DFT results

| Crystal | Case | Functional | Remark | Result |
|---|---|---|---|---|
| In_Hf point defect close to the interface of amorphous HfO2 on amorphous InGa3Zn2O8 | 5.7 Å into the amorphous HfO2 from interface 2, at a site bonded to 7 O | hybrid DFT (HSE06) | one site in one model; includes a wider rearrangement of the stack; involves a charge at which the stack's own anions bond to each other; not converged with the cell's size; this method missed its lab check | spacing of the (q/q−1) and (q+1/q) charge transition levels, U_eff = ε(q/q−1) − ε(q+1/q), at q = 0 -1.21 eV |
| interstitial O in amorphous InGaZnO4 of low density (5.53 g/cm³) | at a site where it rests at charge 0 as a peroxide ion, with O bonded to Zn at 2.00 Å, Ga at 2.05 Å, In at 2.38 Å, and O bonded to Zn at 1.97 Å, Zn at 2.11 Å | hybrid DFT (HSE06) | a learned potential made the glass; not checked against measurements, and a related check on crystals missed; a single hole may be bound too weakly; one site in one model; includes a lasting rearrangement of the glass | effective correlation energy U -0.12 eV |
| N on O's site near the interface of Al2O3 on GaN(0001) | 4.6 Å into the amorphous Al2O3 from interface 2, the N face, (000-1), of GaN against Al2O3, at a site bonded to 3 Al | hybrid DFT (HSE06) | one site in one model; this method missed its lab check | spacing of the (q/q−1) and (q+1/q) charge transition levels, U_eff = ε(q/q−1) − ε(q+1/q), at q = 0 0.75 eV |
| O vacancy near the interface in HfO2/SiO2/Si(110) | 0.2 Å into the amorphous SiO2 from interface 1, the upper (110) face of Si against SiO2, at a site bonded to 2 Si | hybrid DFT (HSE06) | one site in one model; not converged with the cell's size; this method missed its lab check | spacing of the (q/q−1) and (q+1/q) charge transition levels, U_eff = ε(q/q−1) − ε(q+1/q), at q = +1 -2.65 eV; spacing of the (q/q−1) and (q+1/q) charge transition levels, U_eff = ε(q/q−1) − ε(q+1/q), at q = -1 -1.74 eV |
| N vacancy near the interface of pseudomorphic Al0.5Ga0.5N on GaN(0001) | 3.6 Å into the GaN from interface 2, the N face, (000-1), of GaN against Al0.5Ga0.5N, at a site bonded to 4 Ga | TASK | one site in one model; the same calculation in HSE06 missed its lab check | spacing of the (q/q−1) and (q+1/q) charge transition levels, U_eff = ε(q/q−1) − ε(q+1/q), at q = +2 -0.19 eV; spacing of the (q/q−1) and (q+1/q) charge transition levels, U_eff = ε(q/q−1) − ε(q+1/q), at q = +1 2.81 eV; spacing of the (q/q−1) and (q+1/q) charge transition levels, U_eff = ε(q/q−1) − ε(q+1/q), at q = 0 0.05 eV |
| O interstitial near SiO2 on polar-face 4H-SiC | 4.6 Å into the 4H-SiC from interface 1, the Si face, (0001), of 4H-SiC against SiO2, bonded to 1 C + 1 Si at charge 0, bonded to 3 Si at charge -2 | TASK | one site in one model; a charge may be bound only by the small cell; the same calculation in HSE06 missed its lab check | spacing of the (q/q−1) and (q+1/q) charge transition levels, U_eff = ε(q/q−1) − ε(q+1/q), at q = -1 -1.36 eV |
| O interstitial in an amorphous In-Zn mixed oxide (In:Zn = 1:1 by moles of metal) | at a site where it rests at charge 0 as a peroxide ion, with O bonded to Zn at 1.99 Å, Zn at 2.16 Å, In at 2.21 Å, and O bonded to Zn at 2.12 Å, Zn at 2.19 Å, In at 2.30 Å | DFT (r2SCAN) | a learned potential made the glass; not checked against measurements, and a related check on crystals missed; a single hole may be bound too weakly; one site in one model; includes a lasting rearrangement of the glass | effective correlation energy U -0.24 eV |
| substitutional Ga on the Si site near the interface of Si3N4 on the polar faces of Al0.25Ga0.75N | 2.8 Å into the amorphous Si3N4 from interface 2, the N face, (000-1), of Al0.25Ga0.75N against Si3N4, at a site bonded to 4 N | DFT (r2SCAN) | one site in one model; not converged with the cell's size; the same calculation in HSE06 missed its lab check | spacing of the (q/q−1) and (q+1/q) charge transition levels, U_eff = ε(q/q−1) − ε(q+1/q), at q = -1 3.29 eV; spacing of the (q/q−1) and (q+1/q) charge transition levels, U_eff = ε(q/q−1) − ε(q+1/q), at q = -2 -0.77 eV |
| near-interface hydrogen interstitial in a-HfO2/ML-WSe2 | 5.3 Å into the amorphous HfO2 from interface 1, bonded to 1 O at charge +1, bonded to 3 Hf at charge -1 | HSE06+D3(BJ) | one site in one model; its depth differs with its charge; this method missed its lab check | spacing of the (q/q−1) and (q+1/q) charge transition levels, U_eff = ε(q/q−1) − ε(q+1/q), at q = 0 -3.52 eV |
| Fe on In's site near the interface of amorphous HfO2 on amorphous In3GaZn2O8 | 0.7 Å into the amorphous In3GaZn2O8 from interface 2, at a site bonded to 6 O | hybrid DFT (HSE06) | one site in one model; includes a wider rearrangement of the stack; not converged with the cell's size | spacing of the (q/q−1) and (q+1/q) charge transition levels, U_eff = ε(q/q−1) − ε(q+1/q), at q = +1 0.96 eV |
| near-interface hydrogen interstitial in a-Al2O3/bixbyite-In2O3(001) | 7.3 Å into the bixbyite In2O3 from interface 1, bonded to 1 O at charge +1, bonded to 2 In at charge -1 | hybrid DFT (HSE06) | one site in one model; its depth differs with its charge; this method missed its lab check | spacing of the (q/q−1) and (q+1/q) charge transition levels, U_eff = ε(q/q−1) − ε(q+1/q), at q = 0 -3.06 eV |
| interstitial H near the interface of SiO2 on the polar faces of Al0.25Ga0.75N | 0.0 Å into the amorphous SiO2 from interface 2, the N face, (000-1), of Al0.25Ga0.75N against SiO2, bonded to 1 O at charge +1, bonded to 1 N at charge -1 | TASK | one site in one model; the H stays a proton, with its electrons on the stack's own atoms; its depth differs with its charge; the same calculation in HSE06 missed its lab check | spacing of the (q/q−1) and (q+1/q) charge transition levels, U_eff = ε(q/q−1) − ε(q+1/q), at q = 0 0.30 eV |